Computed values

Task: estimate the SG4 result for LaHfIr2 [P4/mmm].
Answer: C13 131.3 GPa, C33 273.9 GPa, C44 42.67 GPa, direction-averaged Drude plasma frequency 5.099 eV, Drude plasma frequency for light polarized in the basal plane 5.170 eV and ħω_p,c 4.956 eV

Task: estimate the PBEsol result for NiAlAs [F-43m].
Answer: volume 14.8 Å^3/atom

Task: estimate the HSE06 result for Ga5PAs2Sb2 [Imm2].
Answer: calculated energy band gap 0.82 eV

Task: estimate the r²SCAN0+SOC result for InGa5AlSb7 [R3m].
Answer: calculated Eg^dir 1.257 eV

Q: What does PET-OMat-S (machine-learned potential) give for Ta3V3N4 [P4mm]?
A: The volume is 11.1 Å^3/atom.

Task: estimate the PBEsol result for Al3InN2PAs [Pmm2].
Answer: calculated energy band gap 0.00 eV

Task: estimate the HSE06 result for ZnRh2In [Fm-3m].
Answer: volume 14.9 Å^3/atom

Task: estimate the r2SCAN result for CdHg3S3Te [R3m].
Answer: volume 28.1 Å^3/atom

Q: What does DD-RSH-CAM give for Al2BP3 [I-4m2] (+4.5% [110]/[001] shear strain)?
A: The calculated Eg^dir is 1.840 eV.

Task: estimate the SevenNet-0 (machine-learned potential) result for MgZn4Se2STe2 [Cm].
Answer: polycrystalline shear wave velocity 1.868 km/s and θD from elastic constants 211.6 K

Task: estimate the LDA result for TiRuNiAl [F-43m].
Answer: average electron speed at the Fermi level 3.342 10⁵ m/s

Q: What does PBEsol give for AgZn2 [P-3m1]?
A: The C13 is 68.56 GPa, the C33 is 186.1 GPa, the C44 is 22.81 GPa, the Hill-averaged Poisson ratio is 0.377, the longitudinal wave velocity of the polycrystalline aggregate is 3.974 km/s and the polycrystalline shear wave velocity is 1.767 km/s.

Q: What does HSE06 give for MnFePt4Ni4 [P2/m] (remark: not the ground state)?
A: The calculated energy band gap is 0.00 eV.

Q: What does r2SCAN give for Pd2CuAl [P4/mmm]?
A: The enthalpy of formation is -0.63 eV/atom.

Task: estimate the PBEsol result for SrMoF6 [C2/m].
Answer: electronic DOS in a window of about ±0.2 eV centered on the Fermi energy 0.891 states/eV per atom, spin polarization ratio near the Fermi energy 100 % and maximum local spin moment 1.643 μB

Q: What does rev-vdW-DF2 give for InAl5As3P3 [P3m1] (biaxially strained by -1% in the (0001) plane)?
A: The calculated Eg^dir is 1.173 eV.